Calculations on PtTe2 on AlN(0001) with r²SCAN with HSE06 band edges (remark: this method failed its lab check) yield an electron barrier of 1.42 eV and a hole barrier of 4.19 eV.

With r²SCAN+rVV10 with HSE06 band edges, we obtain for hexagonal aluminum nitride (10-10) covered by orthorhombic Cu$_2$MgSiSe$_4$(110) a valence offset (film less substrate) of 2.19 eV and a conduction offset (film less substrate) of -1.34 eV.